Compound  Symmetry  Case  Method  Remark  Substitution energy E_sub [eV]
C₄HfTa₃  No. 139  niobium replacing tantalum (Nb_Ta) (site 1 of 2), substitution level 1/12  PBEsol  -  0.1
CaIn₂LaPt₄  No. 187  palladium replacing platinum (Pd_Pt) (next to 3 Ca, 3 In, 1 La and 4 Pt), substitution level 1/16  r2SCAN  -  0.2
NbPtSi  Pnma  Ta substituting for Nb, 1 in 8  r2SCAN  -  0.3
vysotskite (palladium sulfide)  -  nitrogen replacing sulfur (N_S), substitution level 1/16  SCAN+rVV10  doubtful: it includes the strain energy of another functional's geometry  3.4
Mg9Si5  P63/m  Pb substituting for Si (site 3 of 3), 1 in 10  rSCAN  doubtful: it includes the strain energy of another functional's geometry  0.3
AgAs₃Ca₂Cu₄  No. 21  silicon replacing arsenic (Si_As) (4-fold site), substitution level 1/9  PET-OMat-S (machine-learned potential)  -  0.4
NiPd₃  No. 12  iron replacing nickel (Fe_Ni), substitution level 1/8  r2SCAN  -  -0.7
Ge₄Sn₃  No. 2  antimony replacing tin (Sb_Sn) (site 3 of 3), substitution level 1/12  r2SCAN  doubtful  0.6
TaW  No. 2  zirconium replacing tantalum (Zr_Ta) (site 3 of 4), substitution level 1/16  PBEsol  -  0.7
TlBC₄N₄ (thallium tetracyanoborate)  No. 15  phosphorus replacing carbon (P_C), substitution level 1/16  r2SCAN  -  1.8
In₃Pd₂Sc₃  No. 189  lead replacing indium (Pb_In), substitution level 1/9  PET-OMat-S (machine-learned potential)  -  0.3
AgTi₂  No. 139  bismuth replacing silver (Bi_Ag), substitution level 1/9  r2SCAN  -  0.1
CaGa₃Zn₂  No. 191  gold replacing zinc (Au_Zn), substitution level 1/12  SevenNet-l3i5 (machine-learned potential)  -  -0.7
Sb₂Se₄V  No. 2  tungsten replacing vanadium (W_V) (site 1 of 2), substitution level 1/4  vdW-DF-C09  doubtful: it includes the strain energy of another functional's geometry  2.6
C₅Mo₂Si₂Ti  No. 160  indium replacing titanium (In_Ti), substitution level 1/4  HSE06  doubtful: it includes the strain energy of another functional's geometry  3.3
Cr₃N₂  No. 12  oxygen replacing nitrogen (O_N) (site 2 of 3), substitution level 1/18  PBEsol  -  -0.6
BaSrSnO4  Cmcm  Na substituting for Sr, 1 in 6  PBEsol  -  4.4
AsIrTe  No. 198  antimony replacing arsenic (Sb_As), substitution level 1/8  r2SCAN  -  0.4
Ag₂AlCuSc₄  No. 166  gold replacing silver (Au_Ag), substitution level 1/8  PBEsol  -  -1.1
FeIrNbNi  No. 47  lithium replacing nickel (Li_Ni), substitution level 1/8  MACE-MPA-0 (machine-learned potential)  -  1.1
CdCu₂S₂Se₂Si  No. 42  iodine replacing selenium (I_Se), substitution level 1/8  WC  doubtful: it includes the strain energy of another functional's geometry  1.7
Mg3BN3  P4/mmm  Re substituting for Mg (4-fold site), 1 in 24  PBEsol  doubtful  3.7
La₃NiPd₂Sn₃  No. 157  gallium replacing tin (Ga_Sn), substitution level 1/9  HSE06  -  0.3
Ru4Rh5  I4/mmm  Fe substituting for Rh (next to 8 Rh and 4 Ru), 1 in 15  PBEsol  -  0.3
MgScSe2  P-3m1  N substituting for Se (next to 3 Mg and 3 Sc), 1 in 18  r2SCAN+D3(BJ)-ATM+SOC  doubtful: it includes the strain energy of another functional's geometry  0.7
Pt4Cu2Al9  P3m1  In substituting for Al (site 6 of 9), 1 in 27  PBEsol  -  0.8
InMgSc₆  No. 123  tantalum replacing scandium (Ta_Sc) (next to 2 In, 2 Mg and 8 Sc), substitution level 1/24  HSE06  -  0.6
GaMgZn  No. 187  silver replacing zinc (Ag_Zn), substitution level 1/12  r2SCAN+D3(BJ)  doubtful: the cell's symmetry or starting geometry may have kept it from a lower structure  -0.2
TiSe (titanium monoselenide)  No. 187  tellurium replacing selenium (Te_Se), substitution level 1/18  optB88-vdW  doubtful: it includes the strain energy of another functional's geometry  1.4
KCdCO3F  P-6c2  Rb substituting for K, 1 in 6  r2SCAN  -  0.1
Fe₂Ge  No. 189  aluminum replacing iron (Al_Fe) (12-fold site), substitution level 1/18  PBEsol  -  0.4
FrNa2Cu3P2  R-3m  Rb substituting for Fr, 1 in 4  PBEsol  -  -0.1